crystal  space group  system  theory  remark  result
tetragonal ordered Hf0.5Zr0.5Al3  I4mm  Sc-for-Hf substitution, 20% Sc  SCAN  -  mean density of states in a window of roughly ±0.4 eV centred on EF 0.268 states/eV per atom
cubic ZrV  Pm-3m  -  DFT (r2SCAN)  -  mean density of states in a window of roughly ±0.4 eV centred on EF 0.745 states/eV per atom; spin polarization near the Fermi level -43.02 %; maximum spin magnetic moment on a single atom 2.049 μ_B
trigonal Ir2ZnSi2  P-3m1  Ge-for-Si substitution, 25% Ge  DFT-PBE  -  mean density of states in a window of roughly ±0.4 eV centred on EF 0.345 states/eV per atom
cubic ZrOs  Pm-3m  Co-for-Os substitution, 25% Co  DFT-PBE  -  mean density of states in a window of roughly ±0.4 eV centred on EF 0.423 states/eV per atom; spin polarization near the Fermi level 26.03 %; net spin magnetic moment per cell 1.042 μ_B; maximum spin magnetic moment on a single atom 1.216 μ_B
MgCu2-type SrAl2  -  neutral Sr on the Al site, 48-atom cell  DFT-PBEsol  doubtful: the average over energy may be far from the value at the Fermi level itself, and can even change the other way  mean density of states in a window of roughly ±0.4 eV centred on EF 0.538 states/eV per atom
LaSnPb2  P4/mmm  -  revPBE  -  mean density of states in a window of roughly ±0.4 eV centred on EF 0.623 states/eV per atom
orthorhombic Nb2Cd3Sb2P2  Cmm2  -  DFT-PBEsol  -  mean density of states in a window of roughly ±0.4 eV centred on EF 0.603 states/eV per atom
monoclinic Sn2Si3C2Ge3  Cm  In-for-Sn substitution (3-fold site), 1 in 6  r2SCAN+SOC  -  mean density of states in a window of roughly ±0.4 eV centred on EF 0.116 states/eV per atom
In2PSb  R3m  neutral Sb interstitial, 28-atom cell  DFT-PBEsol  -  mean density of states in a window of roughly ±0.4 eV centred on EF 0.140 states/eV per atom
orthorhombic Nb2Mo2Ge3Si5  Amm2  -  DFT-PBEsol  -  mean density of states in a window of roughly ±0.4 eV centred on EF 0.300 states/eV per atom
tetragonal Ni4AgCuSnSb  I-4m2  -  DFT (LDA)  -  mean density of states in a window of roughly ±0.4 eV centred on EF 0.536 states/eV per atom
Zr2CN  P4/mmm  Hf substituting for Zr (next to 6 C), 16.7% Hf  r2SCAN+rVV10  -  mean density of states in a window of roughly ±0.4 eV centred on EF 0.237 states/eV per atom
γ-titanium aluminide  P4/mmm  -  rSCAN  -  mean density of states in a window of roughly ±0.4 eV centred on EF 0.795 states/eV per atom
LiNbO3-type InFeO3  R3c  Cd-for-Fe substitution, 25% Cd  DFT (r2SCAN)  not the ground state; doubtful: the run may have ended in a false, metastable or unconverged electronic or spin state  mean density of states in a window of roughly ±0.4 eV centred on EF 0.133 states/eV per atom; spin polarization near the Fermi level -97.28 %; net spin magnetic moment per cell 12 μ_B
TiZr2N3  P-3m1  neutral B interstitial, 24-atom cell  DFT (LDA)  -  mean density of states in a window of roughly ±0.4 eV centred on EF 0.362 states/eV per atom
trigonal TaWS3Se  P3m1  As-for-S substitution (site 2 of 3), 1 in 12  PBE+D3(BJ)  doubtful  mean density of states in a window of roughly ±0.4 eV centred on EF 0.465 states/eV per atom